Simulation summary

Q: What does LDA give for ordered W0.5Mo0.5Te2 (Cm, #8) (remark: doubtful)?
A: The effective mass of electrons is 0.52 mₑ.

Task: estimate the rev-vdW-DF2 result for YScGa4N6 (Cm, #8) (+2.4% isotropic strain within the (001) plane).
Answer: effective mass of electrons 0.40 mₑ

Q: What does RPBE give for AgLiTa2O6 (Cmmm, #65)?
A: The effective mass of electrons is 0.43 mₑ.

Q: What does PBE give for TiO2-II (Pbcn) (remark: doubtful)?
A: The effective mass of electrons is 2.03 mₑ.
In the lab, TiO2 (anatase, I41/amd) shows an electron mass of 1 m_e (single crystal).

Task: estimate the PBEsol result for Li2TaNbO6 (R3) (+1.2% uniaxial strain along [11-20]).
Answer: effective mass of electrons 1.07 mₑ

Task: estimate the PBE+D3(BJ) result for WMoS2Se2 (P-6m2).
Answer: effective mass of electrons 0.62 mₑ

Q: What does PBE give for MgPb2S2Se (Imm2, #44)?
A: The effective mass of electrons is 0.23 mₑ.

Q: What does PBE+D3(BJ) give for HfSnS4 (P3m1, #156) (+1% isotropic strain within the (0001) plane)?
A: The effective mass of electrons is 0.57 mₑ.

Task: estimate the r2SCAN+rVV10 result for KBiHf2O6 (Pmm2, #25).
Answer: effective mass of electrons 1.21 mₑ

Q: What does PBEsol give for ordered Sc0.125Al0.875N (Cm, #8) (under +4.5% shear between [100] and [001])?
A: The effective mass of electrons is 0.31 mₑ.

Task: estimate the PBE+U result for TaNb2VO10 (Pm, #6) (at 3 gigapascals).
Answer: effective mass of electrons 1.04 mₑ

Task: estimate the r2SCAN result for lead hafnium oxide (Amm2, #38).
Answer: effective mass of electrons 0.34 mₑ